Calculated properties

[r²SCAN on r²SCAN+rVV10 geometries] bare, unpassivated (001) surface of the C54 polymorph of TiSi2, surface Ti atom (bonded to 8 Si, and to S of the adsorbate; 0.1 Å below the adsorbate-free surface's top heavy atom) beside reacted SOCl2 (split into S (on Si and Ti), O (on Si and Ti) and 2 × Cl (on Ti)), coverage 0.64 per nm² (remark: the thin slab distorts; the surface is metastable, as it has a lower form; other products may be lower): Ti Bader charge (ground state) = 1.28 e, Bader charge of Ti with the core hole (hole charge included) = 0.88 e
[G0W0@ωB97X-D3(BJ)//ωB97X-D3(BJ)] gaseous NbCl5(OH2), name: aquapentachloroniobium (remark: not checked against measurements): binding energy of occupied level 1, counted from the highest, with levels of like energy grouped = 10.7 eV, binding energy of occupied level 2, counted from the highest, with levels of like energy grouped = 11.4 eV, binding energy of occupied level 3, counted from the highest, with levels of like energy grouped = 11.7 eV, binding energy of occupied level 4, counted from the highest, with levels of like energy grouped = 12.1 eV, binding energy of occupied level 5, counted from the highest, with levels of like energy grouped = 12.6 eV, binding energy of occupied level 6, counted from the highest, with levels of like energy grouped = 12.8 eV